Computed values

| Crystal | System | Theory | Remark | Result |
|---|---|---|---|---|
| amorphous 3:1:1 indium-gallium-zinc oxide | O atom (bonded to 3 In; 3.14 Å from the defect) at interstitial H (charge -1; as a hydroxyl; nearest metals Zn at 2.6 Å, In at 2.9 Å, In at 2.9 Å, Ga at 3.0 Å and In at 3.1 Å) | r²SCAN | such values missed their lab check; a learned potential made the glass; it may ionize in a larger cell; metals trap two of the electrons, and in HSE06 such forms are almost never as stable as charge +1 | ¹⁷O quadrupole coupling constant (C_Q) 5.14 MHz; EFG asymmetry parameter η 0.17 |
| amorphous In-Ga oxide (In:Ga = 1:2) | O atom (bonded to 2 In and 1 Ga; 3.77 Å from the defect) at an O vacancy (charge +2; the missing O was bonded to 2 Ga; nearest metals Ga at 2.2 Å, Ga at 2.7 Å, Ga at 2.9 Å, In at 3.4 Å and In at 3.5 Å) | HSE06 on r2SCAN geometries | such values missed their lab check; a learned potential made the glass | ¹⁷O quadrupole coupling constant (C_Q) 5.50 MHz |
| amorphous 3:2:1 indium-gallium-zinc oxide | O atom (bonded to 2 In and 1 Ga; 2.56 Å from the defect) at an O vacancy holding two H (charge 0; as two H on metals; the missing O was bonded to 2 In and 1 Ga; nearest metals Ga at 2.0 Å, In at 2.0 Å, In at 2.2 Å, Ga at 3.2 Å and Ga at 3.4 Å) | HSE06 on r2SCAN geometries | such values missed their lab check; a learned potential made the glass | ¹⁷O quadrupole coupling constant (C_Q) 4.76 MHz |
| amorphous In-Ga-Zn oxide (In:Ga:Zn = 2:1:1) | O atom (bonded to 2 Ga and 2 Zn; 2.83 Å from the defect) at an O vacancy with one H 2.1 Å away (charge -1; as H on metal; the missing O was bonded to 2 Ga and 1 Zn; the metals nearest to the vacant site are Ga at 1.6 Å, Zn at 1.9 Å, Ga at 1.9 Å, Ga at 2.7 Å and Zn at 3.4 Å) | HSE06 on r2SCAN geometries | such values missed their lab check; a learned potential made the glass; it may ionize in a larger cell; metals trap two of the electrons, and in HSE06 such forms are almost never as stable as charge +1 | ¹⁷O quadrupole coupling constant (C_Q) 2.88 MHz |
| amorphous 2:3:1 indium-gallium-zinc oxide | O atom (bonded to 3 In and 1 Zn at 1.95 to 2.21 Å), pristine structure from quench run 4 | r²SCAN | such values missed their lab check; a learned potential made the glass | ¹⁷O quadrupole coupling constant (C_Q) -1.27 MHz; EFG asymmetry parameter η 0.75 |
| amorphous 5:1:6 indium-gallium-zinc oxide | O atom (bonded to 1 In, 1 Ga and 2 Zn; to 1 In and 3 Zn without the defect; 2.64 Å from the defect) at an O vacancy holding one H (charge -1; as H on metal; the missing O was bonded to 1 In, 1 Ga and 2 Zn; nearest metals Ga at 1.5 Å, Zn at 1.9 Å, In at 2.0 Å, Zn at 2.7 Å and Zn at 2.8 Å) | HSE06 on r2SCAN geometries | such values missed their lab check; a learned potential made the glass; it may ionize in a larger cell; metals trap two of the electrons, and in HSE06 such forms are almost never as stable as charge +1 | ¹⁷O quadrupole coupling constant (C_Q) -2.13 MHz |
| amorphous oxide of Ga and Zn in the atomic ratio 1:1 | O atom (bonded to 2 Ga and 2 Zn; 3.12 Å from the defect) at an O vacancy holding two H (charge 0; as two H on metals; the missing O was bonded to 1 Ga and 2 Zn; nearest metals Ga at 1.8 Å, Zn at 2.0 Å, Zn at 2.1 Å, Zn at 2.8 Å and Zn at 3.7 Å) | r²SCAN | such values missed their lab check; a learned potential made the glass | ¹⁷O quadrupole coupling constant (C_Q) -2.42 MHz; EFG asymmetry parameter η 0.79 |
| amorphous oxide of In and Ga in the atomic ratio 1:1 | O atom (bonded to 2 In and 1 Ga at 1.89 to 2.19 Å), pristine structure from quench run 7 | r²SCAN | such values missed their lab check; a learned potential made the glass | ¹⁷O quadrupole coupling constant (C_Q) 4.40 MHz; EFG asymmetry parameter η 0.47 |
| amorphous oxide of In and Zn in the atomic ratio 1:1 | O atom (bonded to 3 In and 1 Zn; 3.89 Å from the defect) at an O vacancy holding one H (charge +1; as H on metal; the missing O was bonded to 1 In and 3 Zn; nearest metals Zn at 2.0 Å, In at 2.2 Å, Zn at 2.3 Å, In at 3.0 Å and Zn at 3.1 Å) | r²SCAN | such values missed their lab check; a learned potential made the glass; includes a lasting rearrangement of the glass | ¹⁷O quadrupole coupling constant (C_Q) -2.91 MHz; EFG asymmetry parameter η 0.70 |
| amorphous In-Zn oxide (In:Zn = 2:1) | O atom (bonded to 4 In; 3.10 Å from the defect) at an O vacancy (charge +2; the missing O was bonded to 3 In; nearest metals In at 2.0 Å, In at 2.3 Å, Zn at 3.3 Å, In at 3.3 Å and In at 3.6 Å) | r²SCAN | such values missed their lab check; a learned potential made the glass; the structure isn't a minimum in HSE06; includes a lasting rearrangement of the glass | ¹⁷O quadrupole coupling constant (C_Q) -2.02 MHz; EFG asymmetry parameter η 0.78 |
| amorphous 1:4:1 indium-gallium-zinc oxide | O atom (bonded to 1 In and 3 Ga; 2.57 Å from the defect) at interstitial H (charge -1; as a hydroxyl; nearest metals Ga at 2.3 Å, Ga at 2.4 Å, Ga at 2.6 Å, Ga at 2.7 Å and Ga at 2.8 Å) | LAK on r2SCAN geometries | such values missed their lab check; a learned potential made the glass; metals trap two of the electrons, and in HSE06 such forms are almost never as stable as charge +1; includes a lasting rearrangement of the glass | ¹⁷O quadrupole coupling constant (C_Q) -3.49 MHz |
| amorphous oxide of In and Zn in the atomic ratio 1:3 | O atom (bonded to 2 In and 2 Zn; 3.27 Å from the defect) at interstitial H (charge -1; as a hydroxyl; nearest metals Zn at 2.3 Å, Zn at 2.4 Å, Zn at 2.5 Å, Zn at 2.5 Å and Zn at 2.5 Å) | LAK on r2SCAN geometries | such values missed their lab check; a learned potential made the glass; it may ionize in a larger cell; metals trap two of the electrons, and in HSE06 such forms are almost never as stable as charge +1 | ¹⁷O quadrupole coupling constant (C_Q) 1.99 MHz |
| amorphous oxide of In and Zn in the atomic ratio 5:1 | O atom (bonded to 4 In; 2.98 Å from the defect) at an O vacancy holding two H (charge +2; as one H on metal and a hydroxyl; the missing O was bonded to 2 In and 1 Zn; nearest metals Zn at 1.9 Å, In at 2.3 Å, In at 2.5 Å, Zn at 2.7 Å and In at 3.4 Å) | r²SCAN | such values missed their lab check; a learned potential made the glass | ¹⁷O quadrupole coupling constant (C_Q) -2.39 MHz; EFG asymmetry parameter η 0.34 |
| amorphous Ga-Zn oxide (Ga:Zn = 2:1) | O atom (bonded to 1 Ga and 2 Zn; 3.45 Å from the defect) at an O vacancy (charge +2; the missing O was bonded to 2 Ga and 1 Zn; nearest metals Zn at 2.6 Å, Zn at 3.0 Å, Ga at 3.1 Å, Ga at 3.2 Å and Ga at 3.6 Å) | r²SCAN | such values missed their lab check; a learned potential made the glass | ¹⁷O quadrupole coupling constant (C_Q) 4.92 MHz; EFG asymmetry parameter η 0.63 |
| amorphous 1:1:2 indium-gallium-zinc oxide | O atom (bonded to 2 In and 2 Zn; 2.64 Å from the defect) at an O vacancy holding one H (charge +1; as H on metal; the missing O was bonded to 1 In, 1 Ga and 2 Zn; nearest metals Ga at 1.8 Å, Zn at 2.2 Å, In at 2.5 Å, Zn at 2.9 Å and Ga at 3.2 Å) | r²SCAN | such values missed their lab check; a learned potential made the glass | ¹⁷O quadrupole coupling constant (C_Q) -2.58 MHz; EFG asymmetry parameter η 0.80 |
| amorphous In-Ga-Zn oxide (In:Ga:Zn = 5:1:3) | O atom (bonded to 1 In and 3 Zn; 2.95 Å from the defect) at an O vacancy holding two H (charge +2; as one H on metal and a hydroxyl; the missing O was bonded to 2 In, 1 Ga and 1 Zn; nearest metals In at 2.2 Å, Zn at 2.2 Å, In at 2.3 Å, Ga at 2.3 Å and In at 3.4 Å) | LAK on r2SCAN geometries | such values missed their lab check; a learned potential made the glass | ¹⁷O quadrupole coupling constant (C_Q) 1.43 MHz |
| amorphous oxide of In and Zn in the atomic ratio 1:5 | O atom (bonded to 4 Zn; 3.17 Å from the defect) at interstitial H (charge +1; as a hydroxyl; nearest metals Zn at 2.4 Å, Zn at 2.4 Å, Zn at 2.5 Å, Zn at 2.8 Å and Zn at 2.8 Å) | LAK on r2SCAN geometries | such values missed their lab check; a learned potential made the glass | ¹⁷O quadrupole coupling constant (C_Q) 3.67 MHz |
| amorphous In-Ga-Zn oxide (In:Ga:Zn = 4:1:1) | O atom (bonded to 4 In; 2.62 Å from the defect) at an O vacancy holding one H (charge +1; as H on metal; the missing O was bonded to 4 In; nearest metals In at 2.1 Å, In at 2.3 Å, In at 2.5 Å, In at 2.6 Å and Ga at 3.3 Å) | HSE06 on r2SCAN geometries | such values missed their lab check; a learned potential made the glass; the sign means little, as η is near 1 | ¹⁷O quadrupole coupling constant (C_Q) -2.79 MHz |
| amorphous oxide of In and Ga in the atomic ratio 2:1 | O atom (bonded to 3 In and 1 Ga; 3.09 Å from the defect) (the lower in coupling of 2 such) at an O vacancy holding one H (charge +1; as H on metal; the missing O was bonded to 2 In and 1 Ga; nearest metals Ga at 1.9 Å, In at 2.1 Å, In at 2.7 Å, In at 3.3 Å and In at 3.5 Å) | HSE06 on r2SCAN geometries | such values missed their lab check; a learned potential made the glass | ¹⁷O quadrupole coupling constant (C_Q) 2.34 MHz |
| amorphous oxide of Ga and Zn in the atomic ratio 1:2 | O atom (bonded to 1 Ga and 2 Zn; 2.68 Å from the defect) at interstitial H (charge -1; as a hydroxyl; nearest metals Zn at 2.4 Å, Zn at 2.5 Å, Ga at 2.6 Å, Zn at 2.7 Å and Ga at 3.2 Å) | r²SCAN | such values missed their lab check; a learned potential made the glass; the structure isn't a minimum in HSE06; metals trap two of the electrons, and in HSE06 such forms are almost never as stable as charge +1; includes a lasting rearrangement of the glass | ¹⁷O quadrupole coupling constant (C_Q) 5.67 MHz; EFG asymmetry parameter η 0.58 |
| InGaZnO4 in the amorphous phase | O atom (bonded to 1 In, 1 Ga and 1 Zn; 2.53 Å from the defect) at an O vacancy holding one H (charge -1; as H on metal; the missing O was bonded to 1 In and 2 Ga; nearest metals Ga at 1.7 Å, Ga at 1.8 Å, In at 2.4 Å, Zn at 2.8 Å and Zn at 3.2 Å) | r²SCAN | such values missed their lab check; a learned potential made the glass; metals trap two of the electrons, and in HSE06 such forms are almost never as stable as charge +1 | ¹⁷O quadrupole coupling constant (C_Q) 5.07 MHz; EFG asymmetry parameter η 0.52 |
| amorphous oxide of Ga and Zn in the atomic ratio 5:1 | O atom (bonded to 3 Ga at 1.86 to 1.96 Å) (the 3rd highest in coupling of 3 such), pristine structure from quench run 8 | HSE06 on r2SCAN geometries | such values missed their lab check; a learned potential made the glass | ¹⁷O quadrupole coupling constant (C_Q) 3.68 MHz |
| amorphous oxide of In and Zn in the atomic ratio 1:2 | O atom (bonded to 1 In and 3 Zn at 2.01 to 2.17 Å), pristine structure from quench run 6 | HSE06 on r2SCAN geometries | such values missed their lab check; a learned potential made the glass | ¹⁷O quadrupole coupling constant (C_Q) -1.08 MHz |
| amorphous oxide of In and Ga in the atomic ratio 1:5 | O atom (bonded to 3 Ga; 2.73 Å from the defect) at an O vacancy holding two H (charge +2; as one H on metal and a hydroxyl; the missing O was bonded to 1 In and 2 Ga; nearest metals Ga at 1.8 Å, Ga at 1.9 Å, In at 2.3 Å, Ga at 3.1 Å and Ga at 3.3 Å) | LAK on r2SCAN geometries | such values missed their lab check; a learned potential made the glass | ¹⁷O quadrupole coupling constant (C_Q) 4.34 MHz |
| amorphous 1:3:6 indium-gallium-zinc oxide | O atom (bonded to 2 Ga and 1 Zn; 3.03 Å from the defect) at an O vacancy (charge 0; the missing O was bonded to 2 Ga and 2 Zn; nearest metals Ga at 1.5 Å, Zn at 1.6 Å, Zn at 2.3 Å, Ga at 2.7 Å and Ga at 3.5 Å) | LAK on r2SCAN geometries | such values missed their lab check; a learned potential made the glass | ¹⁷O quadrupole coupling constant (C_Q) 3.41 MHz |
| amorphous In-Ga oxide (In:Ga = 3:1) | O atom (bonded to 4 In at 2.10 to 2.21 Å), defect-free, quenched sample 8 | HSE06 on r2SCAN geometries | such values missed their lab check; a learned potential made the glass | ¹⁷O quadrupole coupling constant (C_Q) 2.79 MHz |
| In2O3 in the amorphous phase | O atom (bonded to 4 In; 3.06 Å from the defect) at an O vacancy holding two H (charge +2; as one H on metal and a hydroxyl; the missing O was bonded to 4 In; nearest metals In at 2.0 Å, In at 2.3 Å, In at 2.4 Å, In at 2.9 Å and In at 4.0 Å) | LAK on r2SCAN geometries | such values missed their lab check; a learned potential made the glass; the sign means little, as η is near 1 | ¹⁷O quadrupole coupling constant (C_Q) -2.93 MHz |
| amorphous 1:1:4 indium-gallium-zinc oxide | O atom (neighbours Ga at 1.85 Å (which has 4 O), Zn at 1.97 Å (3 O), In at 2.10 Å (5 O); 2.73 Å from the defect) at an O vacancy holding one H (charge +1; as H on metal; the missing O was bonded to 1 In and 2 Zn; nearest metals Zn at 1.7 Å, Zn at 1.7 Å, Zn at 2.8 Å, In at 3.0 Å and In at 3.3 Å) | r²SCAN | such values missed their lab check; a learned potential made the glass; includes a lasting rearrangement of the glass | ¹⁷O quadrupole coupling constant (C_Q) 4.26 MHz; EFG asymmetry parameter η 0.81 |
| amorphous 1:2:1 indium-gallium-zinc oxide | O atom (bonded to 1 Ga and 2 Zn at 1.82 to 1.93 Å) (the higher in coupling of 2 such), pristine structure from quench run 6 | r²SCAN | such values missed their lab check; a learned potential made the glass | ¹⁷O quadrupole coupling constant (C_Q) 5.80 MHz; EFG asymmetry parameter η 0.28 |
| amorphous 1:3:2 indium-gallium-zinc oxide | O atom (bonded to 2 In and 2 Zn; 3.42 Å from the defect) at interstitial H (charge -1; as H on metal; nearest metals In at 1.8 Å, In at 2.3 Å, Ga at 2.4 Å, Ga at 2.7 Å and Ga at 3.1 Å) | HSE06 on r2SCAN geometries | such values missed their lab check; a learned potential made the glass; usually not the lowest form at this charge; includes a lasting rearrangement of the glass | ¹⁷O quadrupole coupling constant (C_Q) 1.55 MHz |
| amorphous 2:1:3 indium-gallium-zinc oxide | O atom (neighbours Zn at 1.86 Å (which has 4 O), Ga at 2.01 Å (5 O), Zn at 2.02 Å (4 O), Zn at 2.36 Å (4 O); 2.51 Å from the defect) at interstitial H (charge -1; as H on metal; nearest metals Zn at 1.6 Å, Zn at 1.7 Å, Zn at 2.8 Å, Zn at 2.8 Å and Ga at 3.0 Å) | r²SCAN | such values missed their lab check; a learned potential made the glass; usually not the lowest form at this charge | ¹⁷O quadrupole coupling constant (C_Q) 3.76 MHz; EFG asymmetry parameter η 0.16 |